Calculated properties

compound  symmetry  system  method  remark  result
V_O defect in the interface region of a-SiO2 on a-InGaZnO4  -  layer: amorphous InGaZnO4, distance from interface 1: 1.3 Å, bonded atoms: 1 Ga + 2 In  hybrid DFT (HSE06)  one site in one model; one charge is only metastable; the glass itself may hold the carrier; not converged with the cell's size; a lower structure may be missing; this method missed its lab check  Fermi level above the amorphous InGaZnO4 VBM at which charge states +2 and +1 have equal formation energy 3.45 eV; trap level (+2/+1) below E_C of a-InGaZnO4 -0.83 eV; Fermi level above the amorphous SiO2 VBM at which charge states +2 and +1 have equal formation energy 3.82 eV; trap level (+2/+1) below E_C of a-SiO2 3.65 eV; Fermi level above the amorphous InGaZnO4 VBM at which charge states +2 and 0 have equal formation energy 2.80 eV; trap level (+2/0) below E_C of a-InGaZnO4 -0.17 eV
3C-silicon carbide  F-43m, No. 216  niobium at the silicon position, in the q = +1 charge state  HSE06 (partly with r2SCAN force constants) + T-matrix  not checked against measurements; the defect's scattering is probably a little low; a weak resonance can come from the cell's size; from a small supercell, whose images affect the defect strongly  resonance frequency for phonon scattering 5.1 THz
CHF3 adsorbed on fluorinated rutile TiO2(110), with 5.2 terminal F and 5.2 bridging F per nm²  -  coverage 0.87 per nm², intact  HSE06-D3//r2SCAN+rVV10  not checked against measurements; depends on the slab's thickness; the surface is metastable, as it has a lower form  adsorbate binding energy E_b (more negative = stronger binding) -0.21 eV
gaseous [ZnCl(OtBu)]2  -  -  PBE0-D3(BJ)  -  total dipole moment 0.06 D; ε_HOMO -8.04 eV; calculated frontier orbital energy gap 6.95 eV; zero-point energy (ZPE) 669.4 kJ/mol; standard molar entropy S°_m(298 K) 626 J/(mol K); harmonic vibrational frequency of the most intense IR band 967 cm⁻¹
reaction Ru(EtCp)(dmpd)* → Ru(CH3C(CH)CHC(CH2)CH3)(EtCp)* + H* on Ru(0001) precovered with 5.0 H per nm²  -  1.59 nm² cell, dmpd: 2,4-dimethylpentadienyl  rev-vdW-DF2  this method missed its lab check on clean surfaces' barriers; the search may have missed a lower arrangement of the layer  barrier height from the adsorbed reactant to the transition state 0.44 eV; ΔE_TS relative to the clean surface (gas-phase reference for both) 0.12 eV
transition state for diffusion of H into the stepped Mo(321) surface  -  θ_H = 10.8 nm⁻² (6 atoms/cell), least-bound adatom between its lowest on-surface minimum and its lowest subsurface minimum at depth ≤ 2.15 Å, rest of the adlayer still adsorbed  rev-vdW-DF2  -  maximum host-atom displacement induced by all H atoms in the cell 0.27 Å; elastic energy stored in the cell's host lattice by all its hydrogen atoms 0.65 eV
clean InP(110) surface  -  reaction Al (adatom) + In (top layer) → Al (top layer) + In (adatom) (an adatom's exchange into the top layer), slab model with a 1.47 nm² lateral cell  transition-state theory on RPBE//r2SCAN+rVV10  not checked against measurements  log10 of the rate constant in s⁻¹ at 400 °C 7.1; log10 of the rate constant in s⁻¹ at 550 °C 8.2; log10 of the rate constant in s⁻¹ at 700 °C 8.9
clean GaAs(110) surface  -  C atom (bonded to 2 O and C) of intact adsorbed acetic acid, at a coverage of 0.74/nm²  r2SCAN+rVV10  -  shortest C-O bond distance 1.24 Å; longest C-O bond distance 1.31 Å; bonded C–C distance 1.48 Å; height z (z = 0 at the top heavy atom of the adsorbate-free surface) 2.0 Å
body-centered cubic tantalum  -  vacancy-mediated silicon diffusion on the tantalum sublattice, path: the lowest for long-range travel  DFT (r2SCAN)  a rival form or path lies close; the same calculation in PBEsol missed its lab check  lowest principal value of the elastic dipole difference, saddle point minus orientation-averaged ground state (positive = expansive) -3.3 eV; middle eigenvalue of ΔP = P_saddle − ⟨P_ground state⟩, with ⟨ ⟩ the average over orientations (positive for lattice expansion) 2.1 eV; largest eigenvalue of ΔP_ij = P_ij(saddle) − ⟨P_ij(ground state)⟩ averaged over orientations (positive for lattice expansion) 2.9 eV
clean Ir(111)  -  surface Ir atom (bonded to 9 Ir, and to Ti of the adsorbate; level with the adsorbate-free surface's top heavy atom; one of 2 alike) beside reacted TiI4 (split into I2Ti (on Ir) and 2 × I (on Ir)), at a coverage of 0.98/nm²  RPBE ΔSCF on r2SCAN+rVV10 geometries  its lab check passed, but had no case like this; other products may be lower  Ir 4f7/2 core-electron binding energy (CEBE) from E_F on a scale anchored to one measured line 60.48 eV; Ir 4f7/2 core-level shift with respect to the substrate line -0.33 eV
scandium trialuminide  Pm-3m, No. 221  freestanding 0.71 nm thick membrane with (111) surface orientation, made, 3 atomic layers thick, top surface covered by an ordered hydrogen overlayer at 3.5 atoms nm⁻², T = 300 K, current ∥ [1-21]  DFT (r2SCAN)  not checked against measurements; for the clean film: very sensitive to the Fermi level  ballistic conductance ratio G/G_clean (same crystallographic direction) 1.09
clean Cu(111)  -  reaction Si(nPr)(OMe)3 → C6H15O3Si* + H* (by C-H scission; Si(nPr)(OMe)3 = trimethoxy(propyl)silane), 1.48 nm² of surface per supercell  r2SCAN+rVV10  -  d_TS(C–H) of the bond cleaved in the reaction 1.71 Å; lower bound on the saddle-point imaginary frequency 811 cm⁻¹; ZPE contribution to the energy of the transition state measured from the separated reactants -0.18 eV
bare Co(0001)  -  reaction Ru(EtCp)2 → C14H17Ru* + H* (by C-H scission; Ru(EtCp)2 = bis(ethylcyclopentadienyl)ruthenium) at a full inhibitor layer of 3-hexyne (bound by hexyne → C6H9* + ½ H2; 3.4 per nm²), less one molecule per cell,, 1.47 nm² cell, gas at 10 Pa  transition-state theory on optB88-vdW//r2SCAN+rVV10  not checked against measurements; assumes that the H is carried off; with estimated vibrations  log10 of the net rate per site in s⁻¹ at 150 °C, for this reaction in the absence of competing ones -0.9; log10 of the net rate per site in s⁻¹ at 250 °C, for this reaction in the absence of competing ones -1.0; log10 of the net rate per site in s⁻¹ at 350 °C, for this reaction in the absence of competing ones -1.0
germanium  Fd-3m, No. 227  zirconium replacing germanium at the intrinsic stacking fault on the (111) plane, in the q = 0 charge state  r2SCAN (VASP)  not checked against measurements; a lower structure may be missing  segregation energy at the site closest to the fault plane (negative = bound) -0.437 eV; ΔE_seg (most favorable site near the fault, negative = segregation favored) -0.455 eV; change in fault energy per 1% of sites, estimated for a dilute random solid solution -22.3 mJ/m²
bare Rh(111)  -  C atom (in C8H10O2Ru; bonded to 3 H and C; one of 2 alike) of the adsorbed product of the step Ru(dmbd)(CO)3 → Ru(dmbd)(CO)2* + CO* (dmbd = 2,3-dimethylbutadiene), coverage 1.01 per nm²  r2SCAN+rVV10  the product may have lower forms  shortest C-H bond distance 1.09 Å; longest C-H bond distance 1.10 Å; bonded C–C distance 1.49 Å; height z (z = 0 at the top heavy atom of the adsorbate-free surface) 4.7 Å
ruthenium aluminide  Pm-3m, No. 221  vacancy-mediated migration of gold, substitutional on the Ru site, paired with V_Ru  RPBE on r2SCAN geometries  not checked against measurements; an upper bound; activation energies built on it missed their lab check  migration energy for three-dimensional diffusion 2.27 eV; energy of the highest solute–vacancy exchange transition state above the lowest-energy solute–vacancy pair 1.79 eV
the reaction Ta(CH3)3Cl2* + Al(CH3)2* → Ta(CH3)3Cl* + Al(CH3)2Cl* on Al-terminated Al3Ta(110)  -  -  harmonic transition-state theory on optB88-vdW//rev-vdW-DF2  the same calculation in rev-vdW-DF2 missed its lab check on barriers; only an estimate, as no saddle converged  log10(k_rev/s⁻¹) at 300 °C, per site at unit coverages -5.1
clean C54-TiSi2(001) slab  -  surface Si atom (bonded to Si and 4 Ti, and to P of the adsorbate; 0.1 Å above the adsorbate-free surface's top heavy atom) beside reacted PH3 (split into PH2 (on Si and Ti) and H (on Si and Ti)), at a coverage of 0.64/nm²  r2SCAN ΔSCF on r2SCAN+rVV10 geometries  its lab check passed, but had no case like this; the thin slab distorts; the surface is metastable, as it has a lower form; other products may be lower  Si 2p3/2 core-electron binding energy (CEBE) from E_F on a scale anchored to one measured line 99.38 eV; Si 2p3/2 core-level shift with respect to the substrate line 0.40 eV; initial-state contribution to the Si 2p3/2 core-level shift relative to the substrate peak 0.46 eV; final-state term of ΔE_B(Si 2p3/2) relative to the substrate peak -0.06 eV
boron nitride  F-43m, No. 216  interstitial boron, charge +2, spin 1/2, about C3v symmetry, nucleus: N with 4 B at 1.54 to 1.58 Å, 3.54 Å from the atom with the most spin, mean of 3 alike  hybrid DFT (HSE06)  this charge is never the stable one  isotropic ¹⁴N hfcc 5.43 MHz; axial part b of the ¹⁴N hyperfine interaction (A∥ = a_iso + 2b) 0.23 MHz; quadrupolar coupling constant C_Q for nitrogen-14 0.20 MHz; asymmetry of the EFG tensor 0.56; Voronoi spin population of the atom 0.004 electrons; l = 0 projected spin population in the atom's PAW sphere 0.002 electrons
H2O2-mediated Zr–O bond scission in the ZrO2 model cluster Zr(OH)3-OZr(OH)3 in water without cleavage of the etchant's O–O bond  -  1 M etchant, 3 more waters treated explicitly, bond from the metal to the incoming group forms first  ωB97M-V/SMD//B3LYP-D4  this method missed its lab check; includes the metal's uptake of water; the metal may hold too few waters; forms with a further bridge, which can be much lower, were left out  Gibbs free energy of the third intermediate (bond intact, new non-water ligand on the metal) relative to the separated reactants at 25 °C -96.8 kJ/mol; ΔG(TS4) vs. separated reactants (Zr–O cleavage, 25 °C) -39.1 kJ/mol; relative Gibbs energy of the post-reaction complex (25 °C, separated reactants as zero) -72.4 kJ/mol
freestanding 1T-ZrS2 monolayer with one Zr adatom  -  -  rev-vdW-DF2  such values missed their lab check  charge-state transition level (2+/+) referenced to the VBM 0.40 eV; charge-state transition level (2+/+) under the CBM 0.74 eV; (+2/+1) charge transition level relative to the vacuum level -6.20 eV; charge-state transition level (+/0) referenced to the VBM 0.68 eV; donor ionization energy (+/0) 0.45 eV; (+1/0) charge transition level relative to the vacuum level -5.91 eV
SiH2Cl/W(110)  -  -  rev-vdW-DF2  some starts fell apart, so it may be short-lived  minimum adsorbate–surface Si–W distance 2.49 Å; minimum adsorbate–surface H–W distance 1.83 Å; r_max(Si–H), adsorbate-internal bonds 1.78 Å; d_Si–Cl of the adsorbed species 2.07 Å
tungsten carbide  P-6m2, No. 187  H bound to the C vacancy  RPBE on rescaled r2SCAN geometries  not checked against measurements  common logarithm of the vacancy content per matrix atom that puts half of the H in H–vacancy complexes at 100 °C -6.6; common logarithm of the vacancy content per matrix atom that puts half of the H in H–vacancy complexes at 400 °C -4.0; common logarithm of the vacancy content per matrix atom that puts half of the H in H–vacancy complexes at 800 °C -2.9
LiZnGe  P-6m2  r2SCAN structure  r2SCAN + Boltzmann transport with a constant mean free path  this method missed its lab check; so anisotropic that a polycrystal's value can lie far from the mean  effective carrier density derived from the magnitude of the averaged Hall coefficient at 295 K 0.718 ×10²² cm⁻³; μ_H/λ at 295 K (mean free path λ in nm) 3.43 cm2/V·s
clean Si(001)-(2×1) surface  -  reaction GeH4(g) → GeH3* + H* (dissociative adsorption) at the two atoms of one dimer (bare Ge and bare Ge), slab model with a 2.36 nm² lateral cell  RPBE//r2SCAN+rVV10  r2SCAN+rVV10 missed its lab check on barriers  barrier height referenced to the adsorbed state 0.55 eV; transition state energy with respect to the isolated reactants 0.66 eV; activation energy of the reverse reaction 1.73 eV; overall barrier height, largest energy difference between any state and a later, higher one 0.66 eV
one Li atom on free-standing nanoporous graphene with a F-terminated one-ring pore (6 C atoms removed, 6 rim atoms each bonded to one F)  -  adsorbed state, 72-atom supercell of the sheet  r2SCAN+rVV10  -  vacuum level on the atom's side minus Fermi level 3.62 eV
amorphous gallium zinc oxide with an atomic Ga:Zn ratio of 1:2  -  Ga atom (bonded to 4 O at 1.82 to 1.88 Å) (the lower in coupling of 2 such), defect-free, melt-quenched sample 2  LAK on r2SCAN geometries  such values missed their lab check; a learned potential made the glass  ⁷¹Ga NMR quadrupolar coupling parameter C_Q 7.6 MHz
loss of one I atom from adsorbed WOI2 to the surface, forming WOI* and I*, on Si-terminated WSi2(112) in the tetragonal phase  -  -  RPBE//rev-vdW-DF2  this method puts whole depositions too far uphill; the surface itself rearranges  surface reaction energy ΔE, each adsorbate in its own cell -0.96 eV
monoclinic (P21/c) Hf0.5Zr0.5O2 with Pb on 3.12% of the cation sites and compensating vacancies on 1.56% of the O sites  -  stress-free, one quasi-random Zr16Hf15PbO63 cell  r2SCAN+rVV10  -  monoclinic angle β 98.9 degrees; cell volume normalized per cation site 34.71 Å3
amorphous In-Ga-Zn oxide (In:Ga:Zn = 5:1:6)  -  Ga atom (with a share of the trapped electrons; neighbours O at 1.96, 1.97 and 1.99 Å; nearest metal Zn at 2.54 Å; 1.52 Å from the defect) at an O vacancy (charge 0; the missing O was bonded to 1 In, 1 Ga and 1 Zn; nearest metals Ga at 1.5 Å, Zn at 1.7 Å, In at 2.4 Å, Zn at 3.2 Å and In at 3.7 Å)  DFT (r2SCAN)  such values missed their lab check; a learned potential made the glass  ⁷¹Ga NMR quadrupolar coupling parameter C_Q -21.9 MHz; asymmetry η_Q of the quadrupole coupling tensor 0.89
bare TiN(100)  -  reaction EtSH → SEt* + H* (by S-H scission, with the H going to the surface's N; EtSH = ethanethiol), 1.16 nm² cell  r2SCAN+rVV10  -  q_Bader of the reacting Ti atom at the transition state 1.86 e; q_Bader of the reacting N atom at the transition state -1.74 e; q_Bader of the reacting S atom at the transition state -0.42 e; q_Bader of the reacting H atom at the transition state 0.27 e
Br adsorbed on clean Ag(100), coverage 6.0 nm⁻²  -  periodic surface cell, 1.33 nm² in area  r2SCAN+rVV10  -  initial-state mean Bader charge of the surface silver atoms that go on to bond 2 added Br -0.02 e; post-modification mean Bader charge of surface Ag bound to 2 added Br 0.20 e; starting mean length of the surviving Ag–Ag back bonds at surface Ag to which 2 added Br will be bonded 2.870 Å; average length of the unbroken Ag–Ag back bonds after surface modification, for surface Ag atoms with 2 added Br attached 2.883 Å